Calculations on a Na_{Zn}-N_{O} pair in wurtzite OZn (charge +2, spin 1, about C1 symmetry, nucleus: Na with 3 O at 2.13 to 2.21 Å and 1 N at 2.77 Å, part of the defect, 2.77 Å from the atom with the most spin) with PBEsol on HSE06 geometries yield a ²³Na NQCC of -6.09 MHz and a site spin magnetisation (Voronoi-cell integration) of 0.010 electrons.